According to r2SCAN+rVV10, the (011) face of Rb₂S₅ in P2₁2₁2₁ (top layer half a layer of S, then Rb₂S₂) has a surface energy of 0.26 J/m^2. According to r2SCAN, the (010) face of TmCd₃ in Cmcm (top layer 2 Cd, then Tm) has a surface energy of 0.98 J/m^2. At the r2SCAN+rVV10 level, the (130) face of BaSrMgSbP in Cmc2₁ (top layer Sr, then Mg) shows a surface energy of 0.70 J/m^2. At the r2SCAN level, the (101̄0) face of SrGa₂ in P6/mmm (top layer half a layer of Sr, then Ga) shows a surface energy of 1.13 J/m^2. According to r2SCAN+rVV10, the (011̄1) face of In₂Te in P3̄m1 (top layer In₂Te, then In₂Te) has a surface energy of 0.38 J/m^2. At the r2SCAN+rVV10 level, the (110) face of CsCl-type CsI (top layer CsI, then CsI) shows a surface energy of 0.22 J/m^2. According to r2SCAN, the (110) surface of W4Mo5 in I4/mmm (ending in WMo2 over W2Mo) has a surface energy of 3.19 J/m^2. According to r2SCAN, the (110) face of chalcopyrite MgGeAs₂ (top layer As, then MgGe) has a surface energy of 0.67 J/m^2. According to r2SCAN, the (101̄) face of Ca₃Ga₂P₄ in C2/c (top layer Ga, then CaP) has a surface energy of 0.59 J/m^2. At the r2SCAN level, the (001) face of alpha-LaS₂ (top layer LaS, then S) shows a surface energy of 0.89 J/m^2. At the r2SCAN level, the (001) face of Cs₂SrV₄O₁₂ in P4/mmm (top layer half a layer of Cs₂Sr, then 4 O) shows a surface energy of 0.34 J/m^2. At the r2SCAN level, the (010) face of BaBi₂B₄O₁₀ in P2₁/c (top layer O (out of BaBO₂), then half a layer of O, O, BaBO (out of BaBO₂) and B) shows a surface energy of 0.94 J/m^2. According to r2SCAN+rVV10, the (001) face of MgCdZn₂Se₄ in I4̄2m (top layer half a layer of Zn, then 2 Se) has a surface energy of 0.64 J/m^2. According to r2SCAN, the (100) face of ullmannite-type IrSbSe in P2₁3 (top layer SbSe, then 2 Ir) has a surface energy of 1.19 J/m^2. At the r2SCAN level, the (011) face of weberite-type Gd₃NbO₇ in C222₁ (top layer O, then O and O) shows a surface energy of 0.88 J/m^2. According to r2SCAN+rVV10, the (011) face of beta-ReCl₄ in P2/c (top layer Cl, then Cl, Cl and Cl) has a surface energy of 0.13 J/m^2.